4H-CSi [P6₃mc], Pt on the Si site, 4H polytype, charge +1, spin 1/2, on the hexagonal site of Si, about Cs symmetry, nucleus: Si with 4 C at 1.87 to 1.88 Å, 3.14 Å from the atom with the most spin, mean of 2 alike by DD-PBE0 on HSE06 geometries (remark: the isotropic part lacks core polarization) → ²⁹Si a_iso -15.2 MHz, anisotropic part b of the silicon-29 hyperfine interaction (where A∥ = a + 2b) -1.52 MHz